Calculated properties

Formula	Case	Theory	Remark	Result
amorphous Si–La–O (27 at.% Si, 7.6 at.% La and 65.4 at.% O)	-	r2SCAN+rVV10	a learned potential made the glass; this method failed its lab check; its conductivities tend to be low	k_AF (T = 100 K) 0.358 W/(m·K); k_AF (T = 150 K) 0.487 W/(m·K); k_AF (T = 200 K) 0.580 W/(m·K); k_AF (T = 250 K) 0.647 W/(m·K); k_AF (T = 400 K) 0.770 W/(m·K); k_AF (T = 500 K) 0.815 W/(m·K)
amorphous Sn10Te90	-	r2SCAN+rVV10	a learned potential made the glass; this method failed its lab check; its conductivities tend to be low	k_AF (T = 600 K) 0.149 W/(m·K)
amorphous B–Si–Ca–O (14.8 at.% B, 12.8 at.% Si, 12.4 at.% Ca and 60.1 at.% O)	-	r2SCAN+rVV10	a learned potential made the glass	vibrational specific heat (harmonic, T = 100 K) 0.305 J/(g K); vibrational specific heat (harmonic, T = 150 K) 0.460 J/(g K); vibrational specific heat (harmonic, T = 200 K) 0.585 J/(g K); vibrational specific heat (harmonic, T = 250 K) 0.688 J/(g K); vibrational specific heat (harmonic, T = 300 K) 0.773 J/(g K); vibrational specific heat (harmonic, T = 400 K) 0.903 J/(g K)
amorphous Y₂O₃	interstitial H, mean over sites	DFT (r2SCAN)	the same calculation in HSE06 failed its lab check; a learned potential made the glass	trap level E_t − E_v (+/0) 3.90 eV; trap level E_t − E_v (0/-) 1.37 eV; trap level E_t − E_v (+/-) 2.64 eV